{"formula": "MgRh2Sb(331) surface", "sg": "Fm-3m", "xc": "r²SCAN+rVV10", "surface formation energy [J/m2]": 1.2}
{"formula": "Pt3Bi4Te2", "sg": "P31m", "xc": "r²SCAN+rVV10", "net magnetization [μB per atom]": 0.0}